First-principles data

[DFT (LDA)] Pd12Au3Bi (space group P4/mmm), substitutional Li on the Pd site (Li_{Pd}) (site 3 of 5), substitution level 1/24: average DOS within approximately ±0.4 eV of the Fermi level = 1.039 states/eV per atom
[MACE-MPA-0 (machine-learned potential)] NiCu2 (space group P-3m1): formation enthalpy = 0.01 eV per atom
[r2SCAN+rVV10] SrCuMnTe3(010) (space group P21/m), film thickness 8.3 Å: average DOS within approximately ±0.2 eV of the Fermi level = 0.317 states/eV per atom, spin polarisation near the Fermi level = 96.00 %, highest spin magnetic moment among all atomic sites = 4.241 μ_B
[DFT (LDA)] CaPtGe (space group Imm2): average DOS within approximately ±0.2 eV of the Fermi level = 0.373 states/eV per atom
[DFT (r2SCAN)] ZnGaSnSb3 (space group Imm2), neutral Sb-site vacancy (V_{Sb}) (next to 2 Sn and 2 Zn), 30-atom host supercell, chemical potentials taken from the elemental phases: E_f = 1.22 eV
[hybrid DFT (HSE06)] Mg2LaAu4Zn(11-20) (space group R-3m), film thickness 11.3 Å (remark: doubtful: it includes the strain energy of another functional's geometry): surface energy γ = 0.92 J m-2
[DFT (r2SCAN)] MnFeIr2Co2Ga2 (space group P-4m2), Ru substituting for Fe, 1 in 4: average DOS within approximately ±0.4 eV of the Fermi level = 0.385 states/eV per atom, spin polarisation near the Fermi level = 21.38 %, total magnetic moment per cell = 36.84 μ_B, highest spin magnetic moment among all atomic sites = 3.499 μ_B
[DFT (r2SCAN)] SrPdP (space group P213), substitutional In on the Pd site (In_{Pd}), substitution level 1/8: substitutional energy = 1.69 eV
[DFT (r2SCAN)] Pb3Sn3SSe5 (space group P3m1), substitutional Bi on the Sn site (Bi_{Sn}) (site 2 of 3), substitution level 1/12 (remark: doubtful): substitutional energy = 0.51 eV
[r2SCAN+SOC] Sc9Ga3O2 (space group P-3m1), neutral Sc vacancy (14-fold site), 28-atom cell: average DOS within approximately ±0.4 eV of the Fermi level = 0.820 states/eV per atom
[DFT (r2SCAN)] Nb4V2C3(10-10) (space group P31m), film thickness 13.7 Å: surface energy γ = 3.17 J m-2
[r2SCAN+D3(BJ)] Cu2O3 (space group Fdd2) (remark: doubtful: it relaxed to a cell whose proportions differ from the given one's by over 8%): electron band mass = 1.08 mₑ
[HSEsol] ZrF4, isolated sheet: E_vac − E_VBM = 11.55 eV
[r2SCAN+SOC] Ru3PtZn (space group C2/c): average DOS within approximately ±0.4 eV of the Fermi level = 0.906 states/eV per atom
[DFT (r2SCAN)] Cs2IrClBr5(100) (space group I4mm), film thickness 3.7 Å: magnetic moment = 0.11 Bohr magnetons per atom
[DFT (LDA)] Zr3TiN (space group C2/m): average DOS within approximately ±0.4 eV of the Fermi level = 1.022 states/eV per atom
[vdW-DF2] B5N4P (space group Imm2), neutral B vacancy (next to 2 N and 2 P), 70-atom cell: calculated largest energy gap near the Fermi level = 2.259 eV, calculated HOMO-LUMO gap = 0.000 eV
[DFT-PBEsol] La2Ni3PtSi4 (space group P-4m2): calculated electronic band gap = 0.00 eV
[PET-MAD-S 1.6 (machine-learned potential)] CsKSiF2Br2Cl2 (space group F222): ω_max(Γ) of the simulation cell = 858.2 cm^-1, ΔH_mix relative to Cs2SiF2Br2Cl2 (Fmmm) and K2SiF2Br2Cl2 (Fmmm) = 14.94 meV atom⁻¹
[HSEsol] ScCuSSe (space group C2/m), (001) surface, 11.7 Å film: E_vac − E_VBM = 5.51 eV
[r2SCAN+SOC] K3Ir2O6 (space group R-3), Rb substituting for K, 1 in 12 (remark: doubtful: it includes the strain energy of another functional's geometry): substitutional energy = 0.14 eV
[r2SCAN+rVV10] KCuTe (space group P-6m2), neutral Cu-site vacancy (V_{Cu}), periodic cell with 24 atoms (remark: doubtful): total magnetic moment per cell = 0.201 μ_B, highest spin magnetic moment among all atomic sites = 0.019 μ_B
[PBEsol+DMFT] Fe5Pt6Ni (space group Cmmm), neutral Fe-site vacancy (V_{Fe}) (site 1 of 3), periodic cell with 36 atoms: long-time d-shell moment in the paramagnet (maximum over sites) = 2.839 μ_B, maximum short-time (τ = 0) d-shell moment = 2.993 μ_B
[DFT (LDA)] Ca2CdO3 (space group P-3m1): calculated E_g (direct) = 2.588 eV